First-principles data

Calculations on the B-H pair (B_Be–H_i) in wurtzite beryllium oxide (No. 186) (charge -2, atom: B with 1 H at 1.13 Å, 2 O at 1.58 to 1.59 Å and 2 Be at 1.85 to 1.92 Å, part of the defect) with r²SCAN yield a net Bader charge on B in the ground state of 0.68 e.

With r²SCAN on r²SCAN+rVV10 geometries, we obtain for a B atom (in BCl2; bonded to 2 Cl, and to O of the surface) of reacted BCl3 (split into BCl2HO (with OH from the slab, with no bond to the surface) and Cl (on Ge)) on OH- and H-passivated Ge(100)-2×1 (one of each per dimer, OH lining one side of the row and H the other) (surface coverage 0.78 nm⁻²) (remark: other products may be lower) a B Bader charge (ground state) of 2.18 e.

Calculations on a B atom (bonded to 3 C, and to 3 Ru of the surface) of intact adsorbed BMe3 on bare Ru(0001) (coverage 0.99 per nm²) with r²SCAN on r²SCAN+rVV10 geometries yield a B Bader charge (ground state) of 1.69 e, a Bader charge on B in the core-hole state, including the charge of the hole of -0.06 e and a Bader electrons gained by the adsorbate upon core-hole creation (overestimates the charge transfer) of 0.91.

Calculations on an additional B atom in a-TiSi (in one cell, at the highest saddle of the easiest endless path, with nearby atoms Si 1.93, Si 2.01, Ti 2.27, Ti 2.38, Ti 2.42, Ti 2.58, Ti 2.85 Å away) with r²SCAN (remark: a learned potential made the glass) yield a partial charge on boron from Bader analysis of -1.84 e, an approximate partial volume of B of 6.4 Å3 and a greatest distance moved by a host atom (one of the silicon atoms) of 0.94 Å.

With r²SCAN on r²SCAN+rVV10 geometries, we obtain for a B atom (bonded to 3 F, and to O of the surface) of intact adsorbed BF3 on monoclinic HfO2(001) after fluorination, with 7.6 F atoms/nm² in bridge sites (surface coverage 0.95 nm⁻²) (remark: one of several forms of this termination; the surface is metastable, as it has a lower form) a B Bader charge (ground state) of 2.46 e, a Bader charge on B in the core-hole state, including the charge of the hole of 2.31 e and a Bader electrons gained by the adsorbate upon core-hole creation (overestimates the charge transfer) of 0.48.

Calculations on B_i diffusion in NbSi2 (niobium disilicide) (No. 180) (at the highest-energy saddle point for 3D diffusion, B coordinated by 1 Si and 1 Nb) with r²SCAN yield a q_Bader(B) of -1.33 e and a B Bader volume of 10.9 Å3.

With r²SCAN on r²SCAN+rVV10 geometries, we obtain for a B atom (bonded to 3 C, and to O of the surface) of intact adsorbed BMe3 on Ir(111)-(2×2) with 0.25 ML of O in fcc sites (surface coverage 0.98 nm⁻²) a B Bader charge (ground state) of 2.01 e, a Bader charge on B in the core-hole state, including the charge of the hole of 0.38 e and a Bader electrons gained by the adsorbate upon core-hole creation (overestimates the charge transfer) of 0.53.

Calculations on N on B's site next to interstitial H in h-BN (P63/mmc) (at the measured lattice, charge +1, atom: B with 3 N at 1.43 to 1.47 Å, 2.5 Å from the defect) with r²SCAN yield a net Bader charge on B in the ground state of 2.22 e and a shift in the QTAIM atomic charge of B from its value in the defect-free crystal of 0.00 e.